Au substituting for Pd (Au_Pd) (site 1 of 4) in trigonal CoPdNi (P3m1) (25% Au doping) was studied in HSE (remark: doubtful), where its net μ_spin per cell equals 13.33 μ_B.
Within HSE, F substituting for O (F_O) (site 2 of 4) in orthorhombic WTi2IrO8 (Cmm2) (12.5% F doping) (remark: doubtful: this method may have relaxed the cell to another structure than the given one) is found to have a mean density of states in a window of roughly ±0.4 eV centred on E_F of 0.067 states/eV per atom.